Relaxed structures from a DFT study of Al on Y's site in Y2O3 (Ia-3)

They can include metastable forms, forms that only their symmetry keeps from distorting, and reference structures, such as a clean host or a free molecule. Many lattices were held, and may come from another functional. Learned potentials proposed many of the starting structures, and made any amorphous part.

A supercell with the defect (1 Al, 48 O and 31 Y atoms, charge -1, net moment 1 μB), relaxed in r2SCAN:
80
Lattice="0 10.6089 0 0 0 -10.6089 -10.6089 0 0" pbc="T T T"
Y -5.304 5.316 -10.607
Y -2.634 7.623 -10.606
O -3.808 3.925 -9.564
O -1.481 9.249 -9.582
O -6.828 1.368 -9.545
O -9.093 6.676 -9.542
O -1.029 1.492 -9.257
O -9.547 3.769 -9.279
O -6.335 9.107 -9.251
O -4.244 6.798 -9.233
O -9.209 9.628 -9.164
O -3.947 1.039 -9.13
O -6.686 4.233 -9.144
O -1.358 6.353 -9.112
Y -5.316 2.637 -8.289
Y -10.539 8.019 -8.244
Y -2.302 0 -7.955
Y -8.3 5.294 -7.956
Y -2.981 5.309 -7.957
Y -7.647 10.547 -7.889
Y 0.001 2.644 -7.618
Y -5.289 7.965 -7.609
O -9.208 1.108 -6.846
O -1.384 4.254 -6.786
O -6.704 6.375 -6.796
O -3.934 9.59 -6.777
O -4.267 3.812 -6.683
O -9.591 6.721 -6.675
O -1.116 9.105 -6.695
O -6.329 1.48 -6.633
O -1.482 1.362 -6.357
O -9.111 3.934 -6.361
O -3.812 6.683 -6.348
O -6.704 9.215 -6.315
Y -7.992 2.318 -5.299
Y -2.65 2.976 -5.305
Y -5.321 5.32 -5.304
Y -0.003 5.3 -5.291
Y -8.02 7.724 -5.329
Y -2.635 8.303 -5.295
Y -10.479 10.563 -5.315
Y -5.317 10.589 -5.273
O -6.808 3.925 -4.252
O -1.497 6.678 -4.253
O -3.848 1.375 -4.238
O -9.678 1.646 -4.113
O -1.083 3.813 -3.914
O -6.349 6.812 -3.934
O -4.243 9.12 -3.902
O -3.957 4.247 -3.806
O -9.231 6.411 -3.811
O -8.855 9.47 -3.82
O -1.334 9.56 -3.815
O -6.82 0.974 -3.672
Y -5.335 2.646 -2.986
Y -10.578 7.997 -2.933
Y -7.62 5.328 -2.67
Y -2.318 5.299 -2.651
Y -2.983 10.607 -2.652
Al -8.022 0.022 -2.643
Y -10.571 2.596 -2.394
Y -5.346 7.977 -2.32
O -6.835 9.667 -1.594
O -1.352 1.045 -1.513
O -9.221 4.208 -1.525
O -3.954 6.371 -1.504
O -8.879 1.15 -1.396
O -4.26 1.501 -1.382
O -6.345 3.825 -1.378
O -1.079 6.761 -1.39
O -9.741 8.892 -1.172
O -6.807 6.702 -1.056
O -1.485 3.917 -1.044
O -3.861 9.245 -1.04
Y -7.938 2.941 -0.05
Y -10.571 10.565 -0.062
Y -5.349 0.025 -0.004
Y -2.632 2.308 -0.006
Y -10.604 5.304 -0.006
Y -7.997 8.308 -0.01

A supercell with the defect (1 Al, 48 O and 31 Y atoms, charge -1, net moment 1 μB), relaxed in HSE06:
80
Lattice="0 10.6089 0 0 0 -10.6089 -10.6089 0 0" pbc="T T T"
Y -2.632 7.618 -10.605
O -3.812 3.925 -9.564
O -1.481 9.246 -9.574
O -6.823 1.371 -9.548
O -9.095 6.674 -9.541
O -1.035 1.492 -9.254
O -9.546 3.77 -9.276
O -6.341 9.111 -9.251
O -4.244 6.795 -9.234
O -9.212 9.621 -9.168
O -3.946 1.041 -9.131
O -6.685 4.234 -9.148
O -1.362 6.351 -9.115
Y -5.316 2.636 -8.293
Y -10.537 8.018 -8.24
Y -2.298 0 -7.953
Y -8.302 5.294 -7.956
Y -2.985 5.308 -7.958
Y -7.651 10.545 -7.89
Y 0 2.644 -7.615
Y -5.289 7.965 -7.608
O -9.211 1.108 -6.843
O -1.385 4.254 -6.783
O -6.701 6.375 -6.795
O -3.932 9.586 -6.776
O -4.264 3.811 -6.683
O -9.584 6.715 -6.675
O -1.114 9.108 -6.693
O -6.336 1.477 -6.637
O -1.48 1.365 -6.358
O -9.114 3.933 -6.362
O -3.814 6.684 -6.351
O -6.698 9.216 -6.32
Y -7.996 2.318 -5.3
Y -2.648 2.982 -5.304
Y -5.318 5.32 -5.304
Y -0.002 5.303 -5.292
Y -8.013 7.719 -5.334
Y -2.633 8.306 -5.294
Y -10.481 10.569 -5.312
Y -5.315 10.589 -5.279
O -6.804 3.926 -4.251
O -1.493 6.679 -4.253
O -3.852 1.376 -4.239
O -9.68 1.65 -4.114
O -1.08 3.819 -3.914
O -6.346 6.808 -3.933
O -4.244 9.123 -3.904
O -3.952 4.246 -3.808
O -9.228 6.415 -3.814
O -8.86 9.474 -3.821
O -1.338 9.558 -3.815
O -6.823 0.983 -3.674
Y -5.334 2.649 -2.988
Y -10.577 7.998 -2.933
Y -2.99 -0.001 -2.653
Y -7.616 5.329 -2.671
Y -2.311 5.299 -2.65
Al -8.025 0.024 -2.642
Y -10.569 2.596 -2.393
Y -5.344 7.975 -2.319
O -6.839 9.663 -1.592
O -1.354 1.045 -1.512
O -9.219 4.207 -1.523
O -3.95 6.371 -1.502
O -8.885 1.149 -1.387
O -4.259 1.498 -1.382
O -6.345 3.828 -1.379
O -1.079 6.756 -1.389
O -9.751 8.889 -1.168
O -6.803 6.703 -1.059
O -1.481 3.916 -1.044
O -3.865 9.244 -1.043
Y -10.577 10.556 -0.061
Y -5.349 0.025 -0.002
Y -2.631 2.305 -0.006
Y -7.933 2.95 -0.047
Y -10.606 5.302 -0.004
Y -5.302 5.316 0
Y -8.004 8.309 -0.013

A supercell with the defect (1 Al, 48 O and 31 Y atoms, charge -1, net moment 1 μB), relaxed in PBEsol:
80
Lattice="0 10.6089 0 0 0 -10.6089 -10.6089 0 0" pbc="T T T"
Y -2.636 7.615 -10.606
O -3.818 3.922 -9.563
O -1.474 9.243 -9.577
O -6.817 1.373 -9.545
O -9.105 6.678 -9.542
O -1.033 1.486 -9.253
O -9.545 3.779 -9.272
O -4.246 6.791 -9.232
O -6.339 9.117 -9.25
O -9.209 9.62 -9.164
O -3.943 1.04 -9.137
O -6.689 4.233 -9.148
O -1.366 6.35 -9.12
Y -5.314 2.636 -8.297
Y -10.544 8.017 -8.253
Y -2.295 0.001 -7.954
Y -8.307 5.297 -7.956
Y -2.991 5.306 -7.958
Y -7.641 10.551 -7.894
Y 0 2.645 -7.612
Y -5.294 7.965 -7.605
O -9.209 1.106 -6.834
O -1.387 4.255 -6.78
O -6.706 6.376 -6.786
O -3.934 9.585 -6.774
O -4.264 3.815 -6.684
O -9.585 6.724 -6.677
O -1.112 9.114 -6.695
O -6.335 1.474 -6.638
O -1.475 1.368 -6.359
O -9.119 3.933 -6.362
O -3.819 6.685 -6.353
O -6.71 9.216 -6.322
Y -7.991 2.316 -5.3
Y -2.649 2.983 -5.304
Y -5.317 5.318 -5.302
Y -0.004 5.304 -5.293
Y -8.011 7.706 -5.33
Y -2.635 8.308 -5.296
Y -10.489 10.574 -5.306
Y -5.318 10.588 -5.276
O -1.49 6.679 -4.251
O -3.851 1.376 -4.239
O -6.799 3.924 -4.249
O -9.658 1.634 -4.093
O -1.078 3.818 -3.915
O -6.348 6.803 -3.931
O -4.242 9.124 -3.904
O -3.949 4.244 -3.812
O -9.226 6.412 -3.818
O -8.873 9.461 -3.843
O -1.34 9.556 -3.821
O -6.813 0.981 -3.68
Y -5.331 2.646 -2.99
Y -10.577 7.997 -2.942
Y -7.613 5.326 -2.669
Y -2.309 5.3 -2.651
Y -2.991 10.607 -2.653
Al -8.043 0.026 -2.647
Y -10.57 2.599 -2.384
Y -5.342 7.975 -2.316
O -6.833 9.66 -1.591
O -1.354 1.046 -1.507
O -9.219 4.206 -1.516
O -3.948 6.371 -1.497
O -8.893 1.163 -1.374
O -4.254 1.494 -1.384
O -6.347 3.829 -1.38
O -1.078 6.76 -1.39
O -9.73 8.905 -1.185
O -6.799 6.702 -1.058
O -1.479 3.916 -1.047
O -3.864 9.243 -1.045
Y -10.574 10.56 -0.06
Y -5.348 0.025 -0.006
Y -2.631 2.301 -0.006
Y -7.935 2.953 -0.044
Y -10.608 5.302 -0.005
Y -5.304 5.315 0.001
Y -7.998 8.311 -0.011

A supercell with the defect (1 Al, 48 O and 31 Y atoms, charge -1, net moment 1 μB), relaxed in RPBE:
80
Lattice="0 10.6089 0 0 0 -10.6089 -10.6089 0 0" pbc="T T T"
Y -5.306 5.315 -10.607
Y -2.635 7.624 -10.604
O -3.805 3.927 -9.569
O -1.484 9.253 -9.586
O -6.835 1.364 -9.547
O -9.088 6.674 -9.549
O -1.026 1.501 -9.259
O -9.553 3.762 -9.281
O -6.331 9.101 -9.255
O -4.25 6.804 -9.236
O -9.212 9.632 -9.159
O -3.949 1.034 -9.123
O -6.686 4.237 -9.135
O -1.357 6.349 -9.105
Y -5.317 2.635 -8.289
Y -10.536 8.022 -8.244
Y -2.301 0.001 -7.955
Y -8.299 5.295 -7.956
Y -2.982 5.308 -7.958
Y -7.647 10.544 -7.887
Y -0.001 2.646 -7.617
Y -5.291 7.964 -7.61
O -9.211 1.106 -6.849
O -1.383 4.259 -6.792
O -6.702 6.371 -6.804
O -3.938 9.594 -6.785
O -4.271 3.803 -6.68
O -9.596 6.731 -6.671
O -1.11 9.099 -6.693
O -6.326 1.487 -6.629
O -9.106 3.937 -6.354
O -1.484 1.359 -6.35
O -3.807 6.68 -6.345
O -6.712 9.218 -6.312
Y -7.989 2.319 -5.297
Y -2.65 2.974 -5.306
Y -5.321 5.321 -5.304
Y -0.004 5.302 -5.291
Y -8.025 7.726 -5.33
Y -2.636 8.302 -5.295
Y -10.473 10.555 -5.318
Y -5.317 10.59 -5.271
O -6.813 3.929 -4.255
O -1.504 6.674 -4.257
O -3.837 1.372 -4.242
O -9.66 1.626 -4.093
O -1.075 3.804 -3.917
O -6.346 6.819 -3.938
O -4.245 9.112 -3.906
O -3.957 4.252 -3.8
O -9.234 6.406 -3.805
O -8.851 9.457 -3.846
O -1.332 9.564 -3.811
O -6.809 0.977 -3.67
Y -5.333 2.647 -2.985
Y -10.58 7.996 -2.936
Y -7.621 5.328 -2.67
Y -2.981 10.606 -2.652
Al -8.038 0.025 -2.647
Y -2.319 5.299 -2.649
Y -10.57 2.597 -2.392
Y -5.346 7.976 -2.321
O -6.829 9.664 -1.599
O -1.349 1.043 -1.519
O -9.225 4.213 -1.531
O -3.955 6.365 -1.51
O -8.876 1.16 -1.372
O -4.262 1.507 -1.379
O -6.342 3.816 -1.374
O -1.074 6.772 -1.387
O -9.73 8.908 -1.187
O -6.813 6.697 -1.052
O -1.491 3.922 -1.038
O -3.851 9.248 -1.036
Y -10.569 10.571 -0.062
Y -5.35 0.025 -0.006
Y -2.633 2.309 -0.005
Y -7.941 2.938 -0.049
Y -10.605 5.304 -0.004
Y -7.995 8.31 -0.013
